Within PBEsol, a Ni3Cu(110) slab (space group P4/mmm) (8.7 Å thick) is found to have a work function Φ of 5.0 eV.

A 2D sheet of Ag2RhCl6 (space group R-3) (2-layer stack) was studied in BEEF-vdW, where its work function Φ equals 7.1 eV.